First-principles data

At the r²SCAN+rVV10//rev-vdW-DF2 level, the decomposition of surface-bound CF2O to surface-bound CF2 and oxygen adatom on Ru(0001) (remark: not checked against measurements) shows a surface reaction energy ΔE, each adsorbate in its own cell of -0.62 eV.